DFT results

Q: What does DFT-HSE06 give for the O_N-H_i associate in h-BN (P63/mmc) (experimental lattice parameters, charge state 0, Cs symmetry)?
A: The bond length H-B (at the defect) is 1.190 Å and the mean distance from O to 2 B neighbours (for the defect's O) is 1.436 Å.